First-principles data

| compound | symmetry | theory | V/N [Å³ per atom] |
|---|---|---|---|
| SrAlGe | P-6m2 | PET-OMat-S (machine-learned potential) | 25.8 |